Computed values

compound	case	method	remark	result
monolayer SnSe in the SnS structure	armchair strain: +2%, zigzag axis: fixed, ions relaxed, initial structure: polar	PBEsol	not checked against measurements	armchair-direction cell parameter 4.321 angstrom; lattice period along the zigzag axis 4.237 angstrom; thickness d (outermost atomic plane to outermost atomic plane) 2.69 angstrom; off-center displacement of the metal ions along the armchair axis 0.159 angstrom; 2D electric polarization in the plane of the sheet 152 pC/m; effective charge per metal atom averaged over the polar displacement 5.5 e
an SnS-type monolayer of GeS	at +2% biaxial strain, relaxed from a polar start	r2SCAN+rVV10	not checked against measurements	armchair-direction cell parameter 4.688 angstrom; lattice period along the zigzag axis 3.606 angstrom; thickness d (outermost atomic plane to outermost atomic plane) 2.59 angstrom; off-center displacement of the metal ions along the armchair axis 0.744 angstrom; 2D electric polarization in the plane of the sheet 536 pC/m; effective charge per metal atom averaged over the polar displacement 3.8 e
single-layer SnS with the SnS structure	geometry optimization started from a polar phase	LDA	not checked against measurements	armchair-direction cell parameter 4.028 angstrom; lattice period along the zigzag axis 4.001 angstrom; thickness d (outermost atomic plane to outermost atomic plane) 2.88 angstrom; off-center displacement of the metal ions along the armchair axis 0.115 angstrom; 2D electric polarization in the plane of the sheet 113 pC/m; effective charge per metal atom averaged over the polar displacement 5.0 e
an SnS-type monolayer of SnTe	at -2% biaxial strain, relaxed from a polar start	PBEsol	not checked against measurements; it has no polar well	armchair-direction cell parameter 4.384 angstrom; lattice period along the zigzag axis 4.384 angstrom; thickness d (outermost atomic plane to outermost atomic plane) 3.21 angstrom; off-center displacement of the metal ions along the armchair axis 0.000 angstrom; σ_2D along the armchair direction (tensile > 0) -1.70 N/m; 2D stress σ along the zigzag direction (σ > 0 for tension) -1.70 N/m